formula & system & theory & remark & result \\
\hline
a-In-Ga-O (cation ratio In:Ga = 1:1) & O atom (bonded to 2 In and 1 Ga; 3.97 Å from the defect) at interstitial H (charge -1; as H on metal; nearest metals In at 1.9 Å, In at 2.3 Å, In at 2.7 Å, In at 3.2 Å and Ga at 3.4 Å) & LAK on r2SCAN geometries & such values missed their lab check; a learned potential made the glass; usually not the lowest form at this charge & ¹⁷O quadrupolar coupling constant C_Q 5.00 MHz \\
low-density a-InGaZnO4 (ρ = 5.53 g/cm³) & O atom (bonded to 1 In and 2 Ga; 3.73 Å from the defect) at interstitial H (charge -1; as a hydroxyl; nearest metals Zn at 2.5 Å, Zn at 2.5 Å, In at 2.6 Å, Ga at 2.7 Å and Ga at 2.9 Å) & r2SCAN & such values missed their lab check; a learned potential made the glass; metals trap two of the electrons, and in HSE06 such forms are almost never as stable as charge +1 & ¹⁷O quadrupolar coupling constant C_Q 4.83 MHz; η_Q 0.51 \\
amorphous indium gallium zinc oxide with an atomic ratio of In:Ga:Zn = 10:1:1 & O atom (bonded to 3 In at 2.02 to 2.13 Å), pristine, quenched model 2 & r2SCAN with semicore states & such values missed their lab check; a learned potential made the glass & ¹⁷O quadrupolar coupling constant C_Q 4.55 MHz \\
amorphous indium gallium zinc oxide with an atomic ratio of In:Ga:Zn = 1:4:1 & O atom (bonded to 2 Ga and 1 Zn; 3.43 Å from the defect) at an O vacancy holding one H (charge +1; as H on metal; the missing O was bonded to 3 Ga; nearest metals Ga at 1.8 Å, Ga at 2.3 Å, Ga at 2.8 Å, Ga at 3.0 Å and Ga at 3.1 Å) & HSE06 on r2SCAN geometries & such values missed their lab check; a learned potential made the glass & ¹⁷O quadrupolar coupling constant C_Q 5.27 MHz \\
amorphous In-Zn oxide (In:Zn = 1:1) & O atom (bonded to 2 In and 2 Zn; 3.06 Å from the defect) at an O vacancy (charge 0; the missing O was bonded to 3 In; nearest metals In at 1.8 Å, In at 1.9 Å, In at 2.7 Å, Zn at 3.0 Å and Zn at 3.3 Å) & LAK on r2SCAN geometries & such values missed their lab check; a learned potential made the glass & ¹⁷O quadrupolar coupling constant C_Q 2.82 MHz \\
amorphous In-Ga-Zn oxide (In:Ga:Zn = 5:1:6) & O atom (bonded to 3 In and 1 Zn; 1.64 Å from the defect) at interstitial H (charge -1; as a hydroxyl; nearest metals In at 2.5 Å, In at 2.6 Å, Zn at 2.6 Å, Zn at 2.7 Å and In at 2.9 Å) & r2SCAN & such values missed their lab check; a learned potential made the glass; it may ionize in a larger cell; metals trap two of the electrons, and in HSE06 such forms are almost never as stable as charge +1; includes a lasting rearrangement of the glass & ¹⁷O quadrupolar coupling constant C_Q -1.45 MHz; η_Q 0.69 \\
a-Ga-Zn-O (cation ratio Ga:Zn = 2:1) & O atom (bonded to 1 Ga and 2 Zn; to 2 Ga and 2 Zn without the defect; 3.23 Å from the defect) at an O vacancy (charge +2; the missing O was bonded to 2 Ga and 1 Zn; nearest metals Zn at 2.6 Å, Ga at 2.9 Å, Ga at 3.0 Å, Ga at 3.1 Å and Ga at 3.2 Å) & LAK on r2SCAN geometries & such values missed their lab check; a learned potential made the glass; the sign means little, as η is near 1 & ¹⁷O quadrupolar coupling constant C_Q -3.40 MHz \\
amorphous In-Ga-Zn oxide (In:Ga:Zn = 3:1:1) & O atom (bonded to 2 In, 1 Ga and 1 Zn at 1.92 to 2.21 Å), defect-free, quenched sample 2 & LAK on r2SCAN geometries & such values missed their lab check; a learned potential made the glass & ¹⁷O quadrupolar coupling constant C_Q -2.18 MHz \\
amorphous indium gallium zinc oxide with an atomic ratio of In:Ga:Zn = 2:1:2 & O atom (bonded to 3 In and 1 Zn; 2.96 Å from the defect) at an O vacancy holding one H (charge +1; as H on metal; the missing O was bonded to 2 In and 2 Zn; nearest metals In at 2.1 Å, In at 2.3 Å, Zn at 2.5 Å, Zn at 3.1 Å and In at 3.7 Å) & LAK on r2SCAN geometries & such values missed their lab check; a learned potential made the glass & ¹⁷O quadrupolar coupling constant C_Q -3.15 MHz \\
amorphous In-Zn oxide (In:Zn = 1:3) & O atom (bonded to 1 In and 2 Zn; 3.26 Å from the defect) at an O vacancy (charge 0; the missing O was bonded to 1 In and 3 Zn; nearest metals Zn at 1.7 Å, Zn at 1.9 Å, In at 2.2 Å, Zn at 2.4 Å and Zn at 3.1 Å) & HSE06 on r2SCAN geometries & such values missed their lab check; a learned potential made the glass; it may ionize in a larger cell & ¹⁷O quadrupolar coupling constant C_Q 3.72 MHz \\
amorphous Ga-Zn oxide (Ga:Zn = 1:5) & O atom (bonded to 1 Ga and 3 Zn; 3.22 Å from the defect) at an O vacancy holding two H (charge +2; as one H on metal and a hydroxyl; the missing O was bonded to 4 Zn; nearest metals Zn at 2.1 Å, Zn at 2.2 Å, Zn at 2.3 Å, Zn at 2.8 Å and Zn at 3.7 Å) & LAK on r2SCAN geometries & such values missed their lab check; a learned potential made the glass & ¹⁷O quadrupolar coupling constant C_Q -2.65 MHz \\
amorphous indium gallium zinc oxide with an atomic ratio of In:Ga:Zn = 2:1:1 & O atom (bonded to 2 In and 1 Ga; 3.29 Å from the defect) at an O vacancy holding one H (charge -1; as H on metal; the missing O was bonded to 3 In and 1 Ga; nearest metals In at 1.8 Å, In at 2.4 Å, Ga at 2.6 Å, In at 3.5 Å and In at 3.6 Å) & HSE06 on r2SCAN geometries & such values missed their lab check; a learned potential made the glass; it may ionize in a larger cell; metals trap two of the electrons, and in HSE06 such forms are almost never as stable as charge +1; includes a lasting rearrangement of the glass & ¹⁷O quadrupolar coupling constant C_Q 4.76 MHz \\
amorphous In-Ga-Zn oxide (In:Ga:Zn = 5:1:3) & O atom (bonded to 1 In, 1 Ga and 2 Zn at 1.84 to 2.12 Å), defect-free, quenched sample 4 & r2SCAN & such values missed their lab check; a learned potential made the glass & ¹⁷O quadrupolar coupling constant C_Q -2.48 MHz; η_Q 0.84 \\
a-In-Ga-O (cation ratio In:Ga = 3:1) & O atom (bonded to 4 In at 2.09 to 2.48 Å), pristine, quenched model 4 & LAK on r2SCAN geometries & such values missed their lab check; a learned potential made the glass & ¹⁷O quadrupolar coupling constant C_Q 3.20 MHz \\
amorphous indium gallium zinc oxide with an atomic ratio of In:Ga:Zn = 1:2:1 & O atom (bonded to 4 In at 2.07 to 2.35 Å), pristine, quenched model 1 & HSE06 on r2SCAN geometries & such values missed their lab check; a learned potential made the glass & ¹⁷O quadrupolar coupling constant C_Q 3.14 MHz \\
amorphous indium gallium zinc oxide with an atomic ratio of In:Ga:Zn = 1:1:4 & O atom (bonded to 2 In and 2 Zn at 1.97 to 2.19 Å), pristine, quenched model 2 & LAK on r2SCAN geometries & such values missed their lab check; a learned potential made the glass & ¹⁷O quadrupolar coupling constant C_Q 1.69 MHz \\
amorphous indium gallium zinc oxide with an atomic ratio of In:Ga:Zn = 1:1:2 & O atom (bonded to 2 In and 1 Zn; 3.07 Å from the defect) at an O vacancy holding one H (charge +1; as H on metal; the missing O was bonded to 1 Ga and 2 Zn; nearest metals Zn at 1.7 Å, Zn at 1.8 Å, Ga at 2.6 Å, Zn at 3.1 Å and Ga at 3.2 Å) & LAK on r2SCAN geometries & such values missed their lab check; a learned potential made the glass & ¹⁷O quadrupolar coupling constant C_Q 3.03 MHz \\
amorphous indium gallium zinc oxide with an atomic ratio of In:Ga:Zn = 2:3:1 & O atom (bonded to 2 Ga and 1 Zn; to 1 In, 2 Ga and 1 Zn without the defect; 3.46 Å from the defect) at interstitial H (charge -1; as a hydroxyl; nearest metals Zn at 2.5 Å, Ga at 2.5 Å, Ga at 2.6 Å, Ga at 2.8 Å and Ga at 3.2 Å) & r2SCAN & such values missed their lab check; a learned potential made the glass; metals trap two of the electrons, and in HSE06 such forms are almost never as stable as charge +1 & ¹⁷O quadrupolar coupling constant C_Q 4.56 MHz; η_Q 0.07 \\
amorphous In-Ga-Zn oxide (In:Ga:Zn = 2:1:3) & O atom (bonded to 3 Zn; 1.40 Å from the defect) at interstitial H (charge -1; as a hydroxyl; nearest metals Zn at 2.4 Å, Zn at 2.5 Å, In at 2.6 Å, In at 2.6 Å and In at 2.7 Å) & LAK on r2SCAN geometries & such values missed their lab check; a learned potential made the glass; metals trap two of the electrons, and in HSE06 such forms are almost never as stable as charge +1; includes a lasting rearrangement of the glass & ¹⁷O quadrupolar coupling constant C_Q 2.92 MHz \\
Ga2O3 (amorphous) & O atom (bonded to 4 Ga; 2.64 Å from the defect) at an O vacancy holding one H (charge +1; as H on metal; the missing O was bonded to 3 Ga; nearest metals Ga at 1.9 Å, Ga at 2.2 Å, Ga at 2.3 Å, Ga at 3.3 Å and Ga at 3.7 Å) & HSE06 on r2SCAN geometries & such values missed their lab check; a learned potential made the glass & ¹⁷O quadrupolar coupling constant C_Q -3.35 MHz \\
amorphous In-Ga-Zn oxide (In:Ga:Zn = 3:1:2) & O atom (bonded to 3 In and 1 Zn at 2.02 to 2.26 Å) (the 3rd highest in coupling of 3 such), defect-free, quenched sample 4 & LAK on r2SCAN geometries & such values missed their lab check; a learned potential made the glass & ¹⁷O quadrupolar coupling constant C_Q -1.94 MHz \\
In2O3 (amorphous) & O atom (bonded to 4 In; 3.59 Å from the defect) at interstitial H (charge +1; as a hydroxyl; nearest metals In at 2.9 Å, In at 2.9 Å, In at 2.9 Å, In at 3.1 Å and In at 3.1 Å) & HSE06 on r2SCAN geometries & such values missed their lab check; a learned potential made the glass & ¹⁷O quadrupolar coupling constant C_Q 2.12 MHz \\
amorphous In-Zn oxide (In:Zn = 1:2) & O atom (bonded to 2 In and 2 Zn; 3.73 Å from the defect) at an O vacancy holding one H (charge -1; as H on metal; the missing O was bonded to 4 In; nearest metals In at 1.9 Å, In at 2.2 Å, In at 2.3 Å, In at 2.7 Å and Zn at 2.9 Å) & LAK on r2SCAN geometries & such values missed their lab check; a learned potential made the glass; it may ionize in a larger cell; metals trap two of the electrons, and in HSE06 such forms are almost never as stable as charge +1 & ¹⁷O quadrupolar coupling constant C_Q 1.76 MHz \\
amorphous In-Ga-Zn oxide (In:Ga:Zn = 1:3:6) & O atom (bonded to 3 Zn; 3.63 Å from the defect) at an O vacancy (charge 0; the missing O was bonded to 1 Ga and 3 Zn; nearest metals Zn at 1.4 Å, Zn at 1.6 Å, Zn at 2.0 Å, Ga at 2.5 Å and Zn at 2.9 Å) & r2SCAN & such values missed their lab check; a learned potential made the glass & ¹⁷O quadrupolar coupling constant C_Q 4.03 MHz; η_Q 0.23 \\